Computed values

We ran DFT-r2SCAN on a substitutional bismuth impurity at the zinc site in melilite-type Ca₂ZnSi₂O₇ (1 in every 4 substituted) (remark: doubtful: two programs disagree under PBEsol) and found that its largest spin moment on one atom is 0.343 μB.
When a 2D sheet of W₃Mo₂S₇Se₃ (space group Cm) (2L) is calculated with DFT (LDA), the hole mass (harmonic mean over directions) is 1.175 m_e.
When a substitutional phosphorus impurity at the nitrogen site (5-fold site) in K₂BC₃N₃ (space group Fdd2) (1 in every 12 substituted) is calculated with B3LYP (remark: doubtful), the calculated widest gap near the Fermi level is 2.537 eV.
We ran DFT-r2SCAN on zinc germanium arsenide (ZnGeAs₂) (space group P4̄m2) and found that its density of states within about 0.4 eV of the Fermi level is 0.051 states/eV per atom.
We ran TASK on the (010) surface of AgHgSI (space group P212121) (11.3 Å film) and found that its ionization potential is 6.00 eV.
We ran DFT-r2SCAN on Mg₄La₆BC (space group C2/m) (remark: doubtful: the average over energy may be far from the value at the Fermi level itself, and can even change the other way) and found that its density of states within about 0.4 eV of the Fermi level is 0.939 states/eV per atom.
We ran SOGGA on Ti2PtNiAl2 (space group P-6m2) (remark: doubtful: it includes the strain energy of another functional's geometry) and found that its formation energy is -0.69 eV per atom.
We ran DFT-PBEsol on Hg2Zn3Se3Te2 (space group Cm) and found that its shear modulus (Hill average) is 20.40 GPa, its Young's modulus (Hill average) is 54.23 GPa, its Poisson's ratio (Hill average) is 0.329, its longitudinal speed of sound in a polycrystal is 3.450 km/s, its transverse speed of sound in a polycrystal is 1.742 km/s and its elastic Debye temperature is 194.0 K.
We ran optPBE-vdW on Te substituting for S (site 2 of 8) in Ag2CdZn3Ga2S8 (space group P1) (1 in 16) (remark: doubtful: it includes the strain energy of another functional's geometry) and found that its substitution energy is 1.10 eV.
We ran DFT-r2SCAN on MgY2Ag (space group P4/mmm) and found that its formation energy is -0.22 eV per atom.
When LiCd₃Ti₄Al₄Ga₄ (space group Fmm2) is calculated with MACE-MPA-0 (machine-learned potential), the bulk modulus is 94 GPa.
We ran rVV10 on a neutral oxygen-site vacancy (next to 2 Bi) in BaBi₄O₆Cl₂ (space group I4/mmm) (26-atom host supercell, chemical potentials taken from the elemental phases) and found that its formation energy is 2.24 eV.
When Sb₆S₃Se₂Te₄ (space group Cm) is calculated with r²SCAN+rVV10, the mean electron effective mass is 0.16 electron masses.
When SrAg₂SiTe₃Se (space group P1) is calculated with DFT-PBEsol, the volume is 27.8 Å³ per atom.
When W₄S₄Te₃Se (space group Cm) is calculated with HSE06+D3(BJ) (remark: doubtful: it includes the strain energy of another functional's geometry), the energy of mixing from WSSe and WSTe in the P-6m2 structure is 2.373 meV/atom.
We ran DFT-r2SCAN on a neutral Ta vacancy in Mg2TaAlB8 (space group P6/mmm) (48-atom cell, from the pure elements) and found that its formation energy is 3.61 eV.
When a substitutional selenium impurity at the sulfur site in Cs₃RbS₂ (space group P4̄m2) (1 in every 16 substituted) is calculated with DFT-HSE06, the calculated widest gap near the Fermi level is 2.756 eV and the calculated gap between filled and empty levels is 2.756 eV.
When V₃WB₈ (space group P6/mmm) is calculated with DFT-PBEsol, the elastic constant C33 is 497.6 GPa, the elastic constant C44 is 213.5 GPa, the highest zone-centre vibration of the computed cell is 943.8 cm⁻¹, the energy of mixing from VB2 and WB2 in the P6/mmm structure is -10.55 meV/atom, the Poisson's ratio (Hill average) is 0.208 and the longitudinal speed of sound in a polycrystal is 9.117 km/s.
We ran DFT-PBEsol on a substitutional gallium impurity at the zinc site in Ba₄Mg₃Zn (space group P4/mmm) (1 in every 4 substituted) and found that its density of states within about 0.4 eV of the Fermi level is 0.913 states/eV per atom.
When a neutral indium-on-aluminum antisite (site 3 of 3) in InAl₅As₆ (space group R3) (cell size N_atoms = 24) is calculated with DFT-r2SCAN, the mean outward shift of the defect site's first shell of neighbours is 0.140 Å and the largest shift of a host atom is 0.142 Å.
When Mg2MnGaN4 (space group Pmn21) is calculated with DFT-HSE06, the formation energy is -0.38 eV per atom.
When Ru₃Rh₃Co₂(112̄0) surface (space group R3̄m) (6.6-Å-thick slab) is calculated with DFT-r2SCAN, the calculated band gap is 0.00 eV.
We ran DFT (LDA) on the (100) surface of CaMgIn (space group Pnma) (7.7 Å film) (remark: doubtful: it includes the strain energy of another functional's geometry) and found that its surface energy is 0.83 J/m².
We ran WC on a neutral copper-site vacancy in ZrRh₂Cu (space group Fm3̄m) (cell size N_atoms = 32) and found that its density of states within about 0.4 eV of the Fermi level is 0.689 states/eV per atom.
We ran HSE06+D3(BJ) on a 2D sheet of ThNAt (space group P4/nmm) (3L) and found that its mean electron effective mass is 0.46 electron masses.
When K₂Na₂ThO₄(0 0 1) surface (space group C2/m) (7.1-Å-thick slab) is calculated with rMS-RPBEl, the electron affinity is 0.84 eV.
We ran PET-OMat-S (machine-learned potential) on a neutral Se vacancy (next to 1 Fe, 1 Ga and 2 V) in V3FeGaSe8 (space group R3m) (26-atom cell, from the pure elements) and found that its formation energy is 2.06 eV.
We ran DFT-r2SCAN on a neutral Mn vacancy (12-fold site) in Mn4C (space group Pm-3m) (40-atom cell, C-rich) (remark: doubtful: a reported test of magnetic order or of stability may not show what is said of it) and found that its formation energy is 1.70 eV.
We ran DFT-r2SCAN on wurtzite indium(III) arsenide and found that its lattice constant a is 4.310 Å and its lattice constant c is 7.083 Å. Measurements on it find a = 4.274 Å (wurtzite).
We ran DFT-PBEsol on Ta₄W₄Mo₃ (space group C2/m) and found that its elastic Debye temperature is 342.5 K.
When a (110)-oriented film of Fe₄Ge (thickness ~9 Å, Os replacing the outermost Fe atoms) is calculated with DFT-PBEsol, the density of states within about 0.2 eV of the Fermi level is 1.166 states/eV per atom, the spin polarisation near the Fermi level is -0.76 % and the largest spin moment on one atom is 2.217 μB.
When a (0 1 0) slab of zinc(II) selenide (ZnSe) (space group Pmmn) (6.1-Å-thick slab) is calculated with mBEEF, the electron affinity is 3.82 eV. Experiment gives ZnSe (F-43m) an electron affinity of 4.09 eV (approximate value).